* amorphous InZnO_x (In/Zn = 1/1), Zn atom (bonded to 4 O; 3.95 Å from the defect) at interstitial H (charge +1; as a hydroxyl; nearest metals Zn at 2.5 Å, Zn at 2.6 Å, Zn at 2.6 Å, In at 2.6 Å and In at 2.8 Å): r²SCAN (remark: such values missed their lab check; a learned potential made the glass; the sign means little, as η is near 1) ⁶⁷Zn NMR quadrupolar coupling parameter C_Q 23.1 MHz, electric field gradient asymmetry parameter 0.99
* amorphous InZnO_x (In/Zn = 1/3), Zn atom (bonded to 4 O at 1.92 to 2.03 Å), defect-free, quenched sample 7: LAK on r²SCAN geometries (remark: such values missed their lab check; a learned potential made the glass) ⁶⁷Zn NMR quadrupolar coupling parameter C_Q 25.1 MHz